{"compound": "GaAlPAs", "space_group": "Pmm2", "system": "-2.4% uniaxial strain along [010], other dimensions held", "method": "PBEsol", "remark": "doubtful", "mean electronic relative permittivity": 10.27, "long-wavelength refractive index (mean over directions)": 3.205}
{"compound": "CuMgO2", "space_group": "#38", "method": "vdW-DF-C09", "density of states within about 0.2 eV of the Fermi level [states/eV per atom]": 0.410, "mean Fermi velocity [10⁵ m/s]": 3.295}
{"compound": "Pb2HfTiO6", "space_group": "I4mm", "method": "r²SCAN", "volume [Å³ per atom]": 13.3}
{"compound": "AgAuBr2O8", "space_group": "#160", "method": "MACE-MPA-0+D3(BJ) (machine-learned potential)", "volume [Å³ per atom]": 26.7}
{"compound": "Ca6MgTl", "space_group": "#166", "method": "r²SCAN", "lattice constant a [Å]": 5.802, "lattice constant c [Å]": 28.41, "density [g/cm³]": 2.822, "mean distance to the nearest neighbour [Å]": 3.493, "shortest distance from Tl to its first shell of neighbours [Å]": 3.449, "longest distance from Tl to its first shell of neighbours [Å]": 3.527}
{"compound": "O9SnSr3Ti2", "space_group": "#123", "system": "+2.4% strain applied along the [100] axis", "method": "rigid-ion Morse (force field)", "volume [Å³ per atom]": 12.7}
{"compound": "Au3Mn2Ni3", "space_group": "#115", "system": "at the lattice parameters of Mn2Pd3Ni3", "method": "PBEsol", "magnetic moment [μB per atom]": 1.15}
{"compound": "BiNaO6Ru2", "space_group": "#99", "method": "revTPSS", "remark": "doubtful", "magnetic moment [μB per atom]": 0.08}
{"compound": "CPbSnTa", "space_group": "#156", "method": "SevenNet-l3i5 (machine-learned potential)", "formation energy [eV per atom]": 0.47}
{"compound": "Cl6LiNb", "space_group": "#148", "system": "-2.4% strain applied along the [0001] axis", "method": "PBEsol", "computed band gap [eV]": 1.96}
{"compound": "O7ScSi2Y", "space_group": "#5", "system": "+3.6% (001) biaxial strain, out-of-plane dimension fixed", "method": "r2SCAN+D3(BJ)-ATM", "mean electronic relative permittivity": 3.218, "long-wavelength refractive index (mean over directions)": 1.794}
{"compound": "Hg7Pd", "space_group": "#25", "method": "PET-OMAD-S (machine-learned potential)", "formation energy [eV per atom]": -0.05}
{"compound": "MoO6W", "space_group": "#4", "system": "[100], [010] shear strain component = +3.38%", "method": "PET-OMat-S (machine-learned potential)", "energy relative to the unstrained cell [meV/atom]": 2.771, "shear stress [GPa]": 1.849}
{"compound": "HgPbTe2", "space_group": "#166", "method": "LDA", "formation energy [eV per atom]": -0.27}
{"compound": "Cu3Au-type HfIr3", "method": "WC", "density of states within about 0.2 eV of the Fermi level [states/eV per atom]": 0.722, "mean Fermi velocity [10⁵ m/s]": 4.829}
{"compound": "S3Sr2Zn", "space_group": "#62", "system": "under biaxial strain of +1.2% in the (001) plane", "method": "PBE", "volume [Å³ per atom]": 24.4}